Calculated properties

InGaZnO4 (amorphous), Zn atom (bonded to 5 O; 2.78 Å from the defect) at interstitial H (charge -1; as a hydroxyl; nearest metals Ga at 2.3 Å, Ga at 2.5 Å, Zn at 2.8 Å, In at 2.9 Å and In at 3.0 Å); HSE06 on r2SCAN geometries (remark: such values missed their lab check; a learned potential made the glass; it may ionize in a larger cell; metals trap two of the electrons, and in HSE06 such forms are almost never as stable as charge +1; includes a lasting rearrangement of the glass); zinc-67 quadrupolar coupling C_Q -29.2 MHz
amorphous In-Ga-Zn oxide (In:Ga:Zn = 3:1:2), Zn atom (bonded to 4 O at 1.93 to 2.07 Å), defect-free, quenched sample 3; r2SCAN with semicore states (remark: such values missed their lab check; a learned potential made the glass); zinc-67 quadrupolar coupling C_Q -22.4 MHz
amorphous In-Zn oxide (In:Zn = 1:3), Zn atom (bonded to 4 O; 3.86 Å from the defect) at an O vacancy (charge 0; the missing O was bonded to 2 In and 1 Zn; nearest metals Zn at 1.6 Å, In at 1.9 Å, In at 2.3 Å, Zn at 2.7 Å and Zn at 3.1 Å); HSE06 on r2SCAN geometries (remark: such values missed their lab check; a learned potential made the glass; it may ionize in a larger cell); zinc-67 quadrupolar coupling C_Q -21.4 MHz
In-Ga-Zn oxide (amorphous, 1:1:4 metal atomic ratio), Zn atom (bonded to 4 O; 3.85 Å from the defect) at an O vacancy holding one H (charge +1; as H on metal; the missing O was bonded to 2 Ga and 1 Zn; nearest metals Zn at 1.9 Å, Ga at 1.9 Å, Ga at 1.9 Å, Ga at 3.2 Å and Ga at 3.4 Å); LAK on r2SCAN geometries (remark: such values missed their lab check; a learned potential made the glass); zinc-67 quadrupolar coupling C_Q 18.0 MHz
In-Ga-Zn oxide (amorphous, 1:3:6 metal atomic ratio), Zn atom (bonded to 4 O; 2.86 Å from the defect) at an O vacancy holding one H (charge -1; as H on metal; the missing O was bonded to 2 Ga and 1 Zn; nearest metals Ga at 1.8 Å, Zn at 2.0 Å, Ga at 2.4 Å, Zn at 2.5 Å and Zn at 3.1 Å); r2SCAN (remark: such values missed their lab check; a learned potential made the glass; it may ionize in a larger cell; metals trap two of the electrons, and in HSE06 such forms are almost never as stable as charge +1); zinc-67 quadrupolar coupling C_Q -19.6 MHz; ηQ 0.47